Simulation summary

AgRhSc₂ (space group #123) by r²SCAN → elastic constant (C11) 132 GPa, elastic constant (C12) 107 GPa, elastic constant (C13) 97.3 GPa, elastic constant (C33) 124 GPa, elastic constant (C44) 44.8 GPa, elastic constant (C66) 38.1 GPa
Ni₃MnY₂Ge₄ (space group #115) by r²SCAN (remark: metallic, and in good metals electrons carry most of the heat) → bulk over shear modulus 2.01, longitudinal sound speed 5.26 km/s, transverse sound speed 2.88 km/s, mean sound speed 3.21 km/s, Debye temperature 377 K, minimum lattice thermal conductivity 0.96 W/(m K)
Na2MoCl6 (space group R-3) by r2SCAN+U+rVV10 → formation energy -1.5 eV/atom [experiment: Na2MoCl6 (phase not stated): formation enthalpy -1376 kJ/mol (single crystal, 298 K)]
BiEuBa₂Na₃Sb₂ (space group #38) by r2SCAN+rVV10 → band centre from the valence band top (filled shells, Sb 5p) -1.90 eV
CsPdSe (space group C2/m) by r2SCAN+rVV10 → colour CIELAB (L*) 52, colour CIELAB (a*) 19, colour CIELAB (b*) 10, colour CIELAB (C*) 21
MnCr3Te8 (space group R-3m) by r2SCAN+rVV10 → calculated band gap 0.0 eV
Au₂PdBa₅O (space group #36) by r²SCAN → volume 35 Å³/atom
TiVP₂O₈ (space group #1) by r2SCAN+U → bulk modulus 142 GPa
In₃PtIrTi₃ (space group #174) by r²SCAN → magnetisation 0.004 T, spin polarisation at Fermi level -3 %
Fe₂RbSe₃ (space group #63) by r2SCAN+rVV10 → field gradient Vzz (Rb) 0.78 ×10²¹ V/m², field gradient's asymmetry (Rb) 0.29, quadrupole coupling size (Rb) 2.51 MHz, highest NQR line (Rb) 1.27 MHz, field gradient Vzz (Fe) 3.41 ×10²¹ V/m², field gradient's asymmetry (Fe) 0.59
Tl₄Au₃Rb (space group #123) by r²SCAN → electrons per atom (filled shells, Rb 4p) 6.0, band centre from the Fermi level (filled shells, Rb 4p) -12.07 eV, electrons per atom (filled shells, Au 5d) 9.7, band centre from the Fermi level (filled shells, Au 5d) -4.25 eV, electrons per atom (filled shells, Tl 6s) 1.6, band centre from the Fermi level (filled shells, Tl 6s) -5.99 eV
Pt₄La₃ (space group #148) by r²SCAN → mean Bader basin volume (La) 20.2 Å³, mean Bader basin volume (Pt) 25.7 Å³
SnSr₃N (space group #12) by r2SCAN + spin-orbit coupling → valence spin splitting 0.00 meV, valence spin splitting coefficient α 0.00 eV Å, conduction spin splitting 0.00 meV, conduction spin splitting coefficient α 0.00 eV Å
FrUCl5 (space group C2/m) by r2SCAN+U → magnetic moment 0.0 μB/atom
GaAu₁₁Y (space group #12) by r²SCAN → states at the Fermi level per eV per atom of its element (Y 4d) 0.74, states at the Fermi level per eV per atom of its element (Au 5d) 0.088, states at the Fermi level per eV per atom of its element (Ga 4s) 0.088, states at the Fermi level per eV per atom of its element (Ga 4p) 0.43
CuY₂Si (space group #11) by r²SCAN → electrons per atom (filled shells, Y 4d) 2.1, band centre from the Fermi level (filled shells, Y 4d) -1.89 eV, electrons per atom (filled shells, Cu 3d) 9.7, band centre from the Fermi level (filled shells, Cu 3d) -3.39 eV, electrons per atom (filled shells, Si 3p) 3.4, band centre from the Fermi level (filled shells, Si 3p) -2.37 eV